compound  space group  case  theory  remark  result
trigonal HfSeTe  P3m1, no. 156  Bi replacing Se (Bi<sub>Se</sub>) (site 1 of 4), substitution level 1/16  BEEF-vdW  -  density of states within about 0.4 eV of the Fermi level 0.253 states/eV per atom
monoclinic ordered Zr<sub>0.5</sub>Ti<sub>0.5</sub>Te<sub>2</sub>  P2/m, no. 10  In replacing Zr (In<sub>Zr</sub>), substitution level 1/4  DFT (LDA)  -  density of states within about 0.4 eV of the Fermi level 0.479 states/eV per atom
hexagonal Co<sub>5</sub>Ge<sub>3</sub>  P6<sub>3</sub>/mcm, no. 193  Al replacing Ge (Al<sub>Ge</sub>), substitution level 1/12  hybrid DFT (HSE06)  doubtful: the run may have ended in a false, metastable or unconverged electronic or spin state  density of states within about 0.4 eV of the Fermi level 0.118 states/eV per atom; spin polarisation near the Fermi level 51.63 %; net spin moment of the cell 27 μB; largest spin moment on one atom 1.924 μB
cubic IrCu<sub>7</sub>  Fm-3m, no. 225  Ag replacing Cu (Ag<sub>Cu</sub>) (next to 10 Cu and 2 Ir), substitution level 1/28  hybrid DFT (HSE06)  -  density of states within about 0.4 eV of the Fermi level 0.318 states/eV per atom